Task: estimate the r2SCAN + Landauer transport result for the Σ17 (530)[001] symmetric tilt boundary in bcc tungsten containing boron impurities (interstitial solute, 3.42×10¹⁴ atoms/cm²) (remark: this method missed its lab check on pure metals' clean boundaries; the solute changed the boundary's structure; the functionals differ widely on the added resistance; may not be converged).
Answer: increase in resistance-area product over the clean boundary -0.12 fΩ m², specific resistance 1.42 fΩ m², mean electron reflection probability 54.4 % and Landauer conductance per unit area 0.3824 ×10¹⁵ S/m²